Simulation summary

When the (100) surface of GaBiO4 in Cmmm (9.9 Å film) is calculated with v2-sregTM, the workfunction is 7.08 eV.

When the Ge₂Zn₂Zr (1 1 0) surface in Cmcm (11.2 Å thick film) is calculated with r²SCAN, the workfunction is 4.62 eV.

When the Sc₄Y (1 1 0) surface in I4/mmm (9.3 Å thick film) is calculated with r2SCAN+SOC, the workfunction is 2.78 eV.

When the AgCrTe₂ (101̄0) surface in R3̄m (3.4 Å thick film) is calculated with HSE (remark: doubtful), the workfunction is 5.15 eV.

When the L12 Co₃Pd (1 1 1) surface (8.3 Å thick film) is calculated with r²SCAN, the workfunction is 4.89 eV.

We ran GGA-PBEsol on the (100) surface of PrCoGe3 in I4mm (6.4 Å film) and found that its workfunction is 4.11 eV.

When the PtRu₅ (112̄0) surface in P6̄m2 (5.4 Å thick film) is calculated with r²SCAN, the workfunction is 4.59 eV.

We ran r2SCAN+SOC on the Sn₃Te (1 1 0) surface in P4/mmm (12.3 Å thick film) and found that its workfunction is 4.05 eV.

We ran HSE on the (101) surface of Zr5Fe4Rh in P4/mmm (12.4 Å film) (remark: doubtful) and found that its workfunction is 3.78 eV.

When the Ca₂Ga₂Mg₂Sr (112̄0) surface in R3̄m (9.7 Å thick film) is calculated with r2SCAN+SOC, the workfunction is 3.30 eV.

We ran r²SCAN on the Ag₅Se₆Sn (0 1 0) surface in C2/m (5.8 Å thick film) and found that its workfunction is 4.90 eV.

When a two-dimensional crystal of HfSTe is calculated with WC (remark: doubtful), the workfunction is 4.90 eV.